Simulation summary

Calculations on the aqueous cleavage of the Si-P bond of SiH2(OH)-PH2 (a cluster model of phosphorus-doped silicon) by HF with H3O⁺ (3 further explicit waters, etchant at 1 mol/L, its parts already together, associative path) with DLPNO-CCSD(T)/CBS//B3LYP-D4 plus ωB97M-V/SMD solvation (remark: this method missed its lab check) yield a Gibbs energy of the reactant complex relative to the separated reactants (25 °C) of 25.9 kJ/mol, a Gibbs energy of the first transition state relative to the separated reactants (Si-F forms and 2 H transfers, 25 °C) of 60.1 kJ/mol, a Gibbs energy of the first intermediate relative to the separated reactants (adduct, 25 °C) of 11.9 kJ/mol, a Gibbs energy of the second transition state relative to the separated reactants (H transfer, 25 °C) of 45.5 kJ/mol, a Gibbs energy of the second intermediate relative to the separated reactants (adduct, 25 °C) of 5.5 kJ/mol and a Gibbs energy of the third intermediate relative to the separated reactants (adduct, 25 °C) of -7.5 kJ/mol.